First-principles data

[DFT-r2SCAN] Ta₂Co₃Si(112̄3) slab (P6₃/mmc): surface energy γ = 2.92 J m⁻²
[DFT-r2SCAN] thallium bismuth sulfide (TlBiS₂) (C2/m), (401̄)-oriented surface: surface energy γ = 0.16 J m⁻²
[r2SCAN+rVV10] tantalum oxytriiodide (TaOI₃) (C2/m), (302̄)-oriented surface: surface energy γ = 0.14 J m⁻²
[r2SCAN+rVV10] Zn2GeTe4 (I-42m), (102) surface: surface energy γ = 0.47 J m⁻²
[r2SCAN+rVV10] Zr₃Ru₄Bi(112) slab (P4/mmm): surface energy γ = 1.84 J m⁻²
[DFT-r2SCAN] ScOs₅Al₇(001) slab (I4mm): surface energy γ = 1.50 J m⁻²
[DFT-r2SCAN] SrCaBiTaO₆(011̄2) slab (R3): surface energy γ = 0.77 J m⁻²
[DFT-r2SCAN] Cs₄Li₄Cu₂Ga₂Se₅S₃(111̄) slab (C2) (remark: may be polar): surface energy γ = 0.38 J m⁻²
[DFT-r2SCAN] ordered In₀.₅Al₀.₅F₃(331) slab (Fm3̄m): surface energy γ = 0.95 J m⁻²
[DFT-r2SCAN] Ba₂RhH₆(111) slab (Fm3̄m): surface energy γ = 0.44 J m⁻²
[r2SCAN+rVV10] Hf₃TiGe₇TcF₃₂(201̄) slab (Cm): surface energy γ = 0.21 J m⁻²
[r2SCAN+rVV10] AgSi2P3 (Cmc21), (010) surface: surface energy γ = 0.82 J m⁻²
[DFT-r2SCAN] ScAgAl₃(010) slab (Cmmm): surface energy γ = 0.99 J m⁻²
[r2SCAN+rVV10] Li₃I₂Br(010) slab (Cmc2₁): surface energy γ = 0.23 J m⁻²
[DFT-r2SCAN] Ni₄Be₂Zn₂Si(109) slab (I4mm): surface energy γ = 1.72 J m⁻²
[DFT-r2SCAN] BaLa₂GeS₂(011̄2) slab (P3̄m1): surface energy γ = 0.53 J m⁻²
[DFT-r2SCAN] ScNi₄Sn(111) slab (F4̄3m), without spin polarization: surface energy γ = 1.65 J m⁻²
[r2SCAN+rVV10] thallium(I) tungstate (Tl₂WO₄) (C2), (001)-oriented surface (remark: may be polar): surface energy γ = 0.47 J m⁻²
[DFT-r2SCAN] Ba₃NTe(100) slab (Pm3̄m): surface energy γ = 0.15 J m⁻²
[DFT-r2SCAN] CaYGa₄(0001) slab (P6/mmm): surface energy γ = 1.09 J m⁻²
[r2SCAN+rVV10] Ag₃F₄(123̄8) slab (R3̄m): surface energy γ = 0.51 J m⁻²
[r2SCAN+rVV10] In4ZrS8 (R3m), (11-23) surface: surface energy γ = 0.52 J m⁻²
[DFT-r2SCAN] BaLa₂Ni₆B₆C₃(114) slab (I4/mmm), without spin polarization: surface energy γ = 1.16 J m⁻²
[r2SCAN+U+rVV10] dicopper oxide (Cu₂O) (C2/m), (511)-oriented surface (remark: may be polar): surface energy γ = 1.07 J m⁻²